F₈GeRa₂ (space group C2/m, No. 12) by r2SCAN shifted to the HSE06 gap -> refractive index at long wavelengths 1.51, electronic permittivity 2.29, refractive index at 589 nm 1.52, birefringence at long wavelengths 0.007, birefringence at 589 nm 0.008, Abbe number 100
AcMnO₄ (space group I4₁/amd, No. 141) by HSE06 -> sizes of the largest moments within atomic spheres (Mn) 1.55 μB